MgAlInHfO6 (space group R3, rhombohedral) by WC → reciprocal of the direction-averaged inverse hole effective mass 2.966 m_0